the Ti adatom on Al-terminated D022 Al3Ti(103), ideal cut, lowest-energy termination by PBEsol (remark: the same calculation in r2SCAN missed its lab check on pure metals' adatoms; its lowest form is Ti on Al's site plus Al adatom; a lower path may exist; may include the magnetism of the slab's underside; uses lower magnetic states in which it wasn't relaxed; this ideal face wouldn't be stable in equilibrium) -> migration energy perpendicular to [010] 1.98 eV, effective diffusion barrier across [010], formation energy plus migration barrier, stoichiometric crystal at 300 °C 2.97 eV, diffusion barrier across [010] measured from the lowest-energy metastable state on the pathway 1.39 eV
acetylacetone (enol) adsorbed on hydroxylated monoclinic HfO2(-111), with 2.3 terminal OH, 2.3 bridging OH and 2.3 H2O per nm², coverage 0.76 per nm², reacted: split into C5H7O2 (on Hf) and H (on O), 1 O-H bond opened by ωB97M-V//r2SCAN+rVV10 (remark: not checked against measurements; other products may be lower) -> ΔE_ads, reactive, from the gas phase (exothermic < 0) -1.48 eV
gaseous AlH2(OH), name: dihydrido(hydroxo)aluminium by CCSD(T)//ωB97X-D3(BJ) (remark: not checked against measurements; the ion is at best metastable) -> electron affinity (adiabatic) 0.05 eV, VDE of the anion 0.77 eV
hexagonal NRe2 (#194), DFT-r2SCAN optimised crystal structure by r2SCAN + SOC -> ballistic-limit conductance per cross-sectional area, current crossing the (0001) plane 0.519 ×10¹⁵ S/m², ballistic-limit conductance per cross-sectional area, current crossing the (10-10) plane 0.685 ×10¹⁵ S/m², ballistic-limit conductance per cross-sectional area, current crossing the (11-20) plane 0.695 ×10¹⁵ S/m², ballistic-limit conductance per cross-sectional area, current crossing the (10-11) plane 0.701 ×10¹⁵ S/m²
amorphous InZnO_x (In/Zn = 5/1), In atom (bonded to 6 O; to 5 O without the defect; 2.84 Å from the defect) at interstitial H (charge -1; as a hydroxyl; nearest metals In at 2.7 Å, In at 2.8 Å, In at 2.8 Å, In at 2.8 Å and In at 2.9 Å) by HSE06 on r2SCAN geometries (remark: such values missed their lab check, which had only other elements; a learned potential made the glass; metals trap two of the electrons, and in HSE06 such forms are almost never as stable as charge +1; includes a lasting rearrangement of the glass) -> QCC C_Q for In-115 204 MHz
5-atom Pt cluster on the Ag(111) surface, unreacted adsorbed state by PBEsol (remark: the same calculation in r2SCAN+rVV10 missed its lab check; a larger cell may hold a lower, longer shape; rests on an intact structure that is metastable against reacting with the surface) -> energy of the heaped or upright form less the flat-lying form 0.85 eV
an isolated pair of neutral Tc and Hg atoms, lowest electronic state found, positive if the Hg end is positive by scalar-relativistic r2SCAN -> dipole moment at a separation of 0.4 Å -3.93 D, dipole moment at a separation of 0.45 Å -1.56 D, dipole moment at a separation of 0.5 Å -3.79 D, dipole moment at a separation of 0.6 Å -6.21 D, dipole moment at a separation of 0.7 Å -4.82 D, dipole moment at a separation of 0.8 Å -0.49 D
bare Si(100), with buckled dimers (p(2×2)), PH3 adsorbed, 1.18 nm² cell by transition-state theory on HSE06-D3(BJ)//r2SCAN+rVV10 (remark: not checked against measurements) -> Arrhenius E_des for intact molecular desorption at 250 °C 1.29 eV, base-10 logarithm of the rate constant for desorption of the intact molecule in s⁻¹ at 150 °C 0.3, base-10 logarithm of the rate constant for desorption of the intact molecule in s⁻¹ at 250 °C 3.2, base-10 logarithm of the rate constant for desorption of the intact molecule in s⁻¹ at 350 °C 5.2, base-10 logarithm of the rate constant for desorption of the intact molecule in s⁻¹ at 450 °C 6.6
the gas-phase dissociation GaH3(NMe3) → GaH2(NMe3) + H by B2GP-PLYP-D3(BJ)//ωB97X-D3(BJ) (remark: not checked against measurements) -> energy required to break the bond at T = 0 K 3.51 eV
CH2CCCHCHC* → CHCCCHCHC* + H* on Ni/Si-terminated NiSi(111) by rev-vdW-DF2 -> length of the breaking C-H bond in the transition state 1.62 angstrom, imaginary frequency of the transition state (magnitude, rigid slab) 1079 1/cm, q_ads(TS), net Bader charge -3.58 e, ZPE correction to the forward barrier -0.17 eV
Cu2O(100) with 5.6 bridging OH per nm² (a model of copper's native oxide), reaction Mo(NMe2)4 → Mo(NMe2)3* + NMe2* (with further changes of bonds; Mo(NMe2)4 = tetrakis(dimethylamido)molybdenum), 1.43 nm² cell by rev-vdW-DF2//r2SCAN+rVV10 (remark: not checked against measurements; other bonds change too) -> reaction energy to the adsorbed products, relative to the separated reactants -1.28 eV
gas-phase dissociation InMe3(NCMe) → InMe3 + MeCN, NCMe: acetonitrile by ωB97M-V//ωB97X-D3(BJ) (remark: not checked against measurements) -> energy required to break the bond at T = 0 K 0.45 eV